Computed values

Formula, Space group, Case, Theory, Work function [eV]
BaCuSnSb, Cmcm, "(100) surface, 11.8 Å film", HISS, 3.4
(100) NiYGe2 surface, No. 63, 10.1 Å thick film, LDA, 4.2
(100) YCa4Se5 surface, No. 139, 8.2 Å thick film, r2SCAN, 2.4
(110) MoV2Ti surface, No. 225, 6.5 Å thick film, r²SCAN+SOC, 4.6